{"formula": "InGaZnO₄ in a low-density amorphous state at 5.24 g/cm³", "case": "Zn atom (bonded to 4 O; 3.79 Å from the defect) at an O vacancy holding one H (charge +1; as H on metal; the missing O was bonded to 1 In, 2 Ga and 1 Zn; nearest metals Ga at 2.0 Å, Ga at 2.0 Å, Zn at 2.1 Å, In at 2.4 Å and Zn at 3.7 Å)", "xc": "r2SCAN", "remark": "such values missed their lab check; a learned potential made the glass; the structure isn't a minimum in HSE06", "⁶⁷Zn quadrupole coupling constant (C_Q) [MHz]": 27.2, "quadrupole asymmetry parameter η": 0.33}